Computed values

compound & symmetry & functional & result \\
\hline
Ni$_{2}$WO$_{4}$(O$_{2}$) & Pc & r²SCAN+U & density 7.13 g/cc; formation energy with respect to competing phases 49 meV per atom \\
BiMoO$_{3}$ & R3c & r²SCAN+rVV10 & density 9.09 g/cc; formation energy with respect to competing phases 268 meV per atom; cohesive energy E$_{c}$ 4.91 eV/atom \\
CuInGe$_{2}$P$_{4}$ & I$\bar{4}$2m & r²SCAN+rVV10 & density 4.55 g/cc; formation energy with respect to competing phases 39 meV per atom; cohesive energy E$_{c}$ 3.79 eV/atom; DOS at E$_{F}$ 0.02 per eV per atom \\
CaLa$_{2}$ZrSe$_{6}$ & Pnnm & r²SCAN+rVV10 & density 5.65 g/cc; formation energy with respect to competing phases 41 meV per atom; cohesive energy E$_{c}$ 5.40 eV/atom \\
AuInHfO$_{5}$ & P2$_{1}$/c & DFT-r2SCAN & density 8.77 g/cc; formation energy with respect to competing phases 45 meV per atom; cohesive energy E$_{c}$ 5.32 eV/atom \\
LiSr$_{3}$OsO$_{6}$ & R$\bar{3}$c & DFT-r2SCAN & density 6.14 g/cc; formation energy with respect to competing phases -75 meV per atom; cohesive energy E$_{c}$ 5.40 eV/atom \\
KCo$_{2}$N$_{2}$ & I4/mcm & DFT-r2SCAN & density 3.64 g/cc; formation energy with respect to competing phases 95 meV per atom; cohesive energy E$_{c}$ 4.01 eV/atom; DOS at E$_{F}$ 0.14 per eV per atom \\
Z-phase CrTaN & P4/nmm & DFT-PBEsol & density 12.58 g/cc; formation energy with respect to competing phases -1 meV per atom; DOS at E$_{F}$ 0.33 per eV per atom \\